First-principles data

Within r²SCAN+rVV10, a neutral Te vacancy defect in MnMgTe2 [P-4m2, No. 115] (Te-rich) is found to have a formation energy of 3.89 eV. Within r²SCAN+rVV10, a neutral S vacancy defect in SnSc2S [R-3m, No. 166] (S-rich) is found to have a formation energy of 4.96 eV.